{"formula": "Cu2BeSnTe4", "sg": "I-4", "xc": "r2SCAN's bands fitted to HSE06's (with spin-orbit coupling)", "SOC-included HSE06 gap of the input bands [eV]": 0.56}
{"formula": "CaCu2O4", "sg": "I41/a", "xc": "r2SCAN's bands fitted to HSE06's (with spin-orbit coupling)", "SOC-included HSE06 gap of the input bands [eV]": 2.27}
{"formula": "defect chalcopyrite ZnGa2S4", "sg": "I-4", "xc": "r2SCAN's bands fitted to HSE06's (with spin-orbit coupling)", "SOC-included HSE06 gap of the input bands [eV]": 3.57}
{"formula": "SrP", "sg": "P-62m", "xc": "r2SCAN's bands fitted to HSE06's (with spin-orbit coupling)", "SOC-included HSE06 gap of the input bands [eV]": 1.11}
{"formula": "MgZn2P2", "sg": "P-3m1", "xc": "r2SCAN's bands fitted to HSE06's (with spin-orbit coupling)", "SOC-included HSE06 gap of the input bands [eV]": 1.22}
{"formula": "Mg2Te3O8", "sg": "C2/c", "xc": "r2SCAN's bands fitted to HSE06's (with spin-orbit coupling)", "SOC-included HSE06 gap of the input bands [eV]": 4.90}
{"formula": "diarsenic triselenide (As2Se3)", "sg": "Pnma", "xc": "r2SCAN's bands fitted to HSE06's (with spin-orbit coupling)", "SOC-included HSE06 gap of the input bands [eV]": 1.16}
{"formula": "Cu2Al2SeS3", "sg": "C2", "xc": "r2SCAN's bands fitted to HSE06's (with spin-orbit coupling)", "SOC-included HSE06 gap of the input bands [eV]": 2.86}
{"formula": "Cd3Te2S", "sg": "P3m1", "xc": "r2SCAN's bands fitted to HSE06's (with spin-orbit coupling)", "SOC-included HSE06 gap of the input bands [eV]": 0.69}
{"formula": "CuMg2InSe4", "sg": "I-42m", "case": "temperature: 600, bands: hse06, carriers: holes, doping: 19", "xc": "r2SCAN's bands fitted to HSE06's (with spin-orbit coupling)", "SOC-included HSE06 gap of the input bands [eV]": 1.84}
{"formula": "BaSr2AlO4F", "sg": "I4/mcm", "xc": "r2SCAN's bands fitted to HSE06's (with spin-orbit coupling)", "SOC-included HSE06 gap of the input bands [eV]": 6.12}
{"formula": "Cu2ZnIn2S5", "sg": "Cm", "xc": "r2SCAN's bands fitted to HSE06's (with spin-orbit coupling)", "SOC-included HSE06 gap of the input bands [eV]": 1.17}
{"formula": "RbLaSe4", "sg": "P4/nbm", "xc": "r2SCAN's bands fitted to HSE06's (with spin-orbit coupling)", "SOC-included HSE06 gap of the input bands [eV]": 1.61}
{"formula": "Al4Bi3As", "sg": "P-43m", "xc": "r2SCAN's bands fitted to HSE06's (with spin-orbit coupling)", "SOC-included HSE06 gap of the input bands [eV]": 0.09}
{"formula": "Cu2Ga2Se3S", "sg": "C2", "xc": "r2SCAN's bands fitted to HSE06's (with spin-orbit coupling)", "SOC-included HSE06 gap of the input bands [eV]": 1.51}
{"formula": "AgHg2AlS4", "sg": "I-4", "xc": "r2SCAN's bands fitted to HSE06's (with spin-orbit coupling)", "SOC-included HSE06 gap of the input bands [eV]": 1.50}
{"formula": "CuPN2", "sg": "I-42d", "xc": "r2SCAN's bands fitted to HSE06's (with spin-orbit coupling)", "SOC-included HSE06 gap of the input bands [eV]": 3.26}
{"formula": "Cu2ZnGeSe2S2", "sg": "C2", "xc": "r2SCAN's bands fitted to HSE06's (with spin-orbit coupling)", "SOC-included HSE06 gap of the input bands [eV]": 1.19}
{"formula": "sulvanite Cu3NbTe4", "sg": "P-43m", "xc": "r2SCAN's bands fitted to HSE06's (with spin-orbit coupling)", "SOC-included HSE06 gap of the input bands [eV]": 1.46}
{"formula": "PS2", "sg": "P21", "xc": "r2SCAN's bands fitted to HSE06's (with spin-orbit coupling)", "SOC-included HSE06 gap of the input bands [eV]": 2.36}
{"formula": "BiAl2S4", "sg": "P4/nnc", "xc": "r2SCAN's bands fitted to HSE06's (with spin-orbit coupling)", "SOC-included HSE06 gap of the input bands [eV]": 2.44}
{"formula": "Sb2TeS2", "sg": "R-3m", "xc": "r2SCAN's bands fitted to HSE06's (with spin-orbit coupling)", "SOC-included HSE06 gap of the input bands [eV]": 1.03}
{"formula": "Hg2ZnS3", "sg": "Cmc21", "xc": "r2SCAN's bands fitted to HSE06's (with spin-orbit coupling)", "SOC-included HSE06 gap of the input bands [eV]": 1.25}
{"formula": "LaGaTe2", "sg": "P21/m", "xc": "r2SCAN's bands fitted to HSE06's (with spin-orbit coupling)", "SOC-included HSE06 gap of the input bands [eV]": 1.46}
{"formula": "MgSc2Te4", "sg": "Fd-3m", "xc": "r2SCAN's bands fitted to HSE06's (with spin-orbit coupling)", "SOC-included HSE06 gap of the input bands [eV]": 0.81}
{"formula": "Cu2GaBSe4", "sg": "I-4", "xc": "r2SCAN's bands fitted to HSE06's (with spin-orbit coupling)", "SOC-included HSE06 gap of the input bands [eV]": 2.06}
{"formula": "Mg2CdZn2Se5", "sg": "Imm2", "xc": "r2SCAN's bands fitted to HSE06's (with spin-orbit coupling)", "SOC-included HSE06 gap of the input bands [eV]": 2.35}
{"formula": "NbTe4Br", "sg": "C2/c", "xc": "r2SCAN's bands fitted to HSE06's (with spin-orbit coupling)", "SOC-included HSE06 gap of the input bands [eV]": 0.61}
{"formula": "Ga2GeS", "sg": "I-42d", "xc": "r2SCAN's bands fitted to HSE06's (with spin-orbit coupling)", "SOC-included HSE06 gap of the input bands [eV]": 1.63}
{"formula": "zinc-blende cadmium monosulfide", "sg": "F-43m", "case": "temperature: 900, bands: hse06, carriers: holes, doping: 19", "xc": "r2SCAN's bands fitted to HSE06's (with spin-orbit coupling)", "SOC-included HSE06 gap of the input bands [eV]": 2.12}
{"formula": "CaIn2P2", "sg": "P63/mmc", "xc": "r2SCAN's bands fitted to HSE06's (with spin-orbit coupling)", "SOC-included HSE06 gap of the input bands [eV]": 1.12}
{"formula": "CuAlSeS", "sg": "I212121", "xc": "r2SCAN's bands fitted to HSE06's (with spin-orbit coupling)", "SOC-included HSE06 gap of the input bands [eV]": 2.61}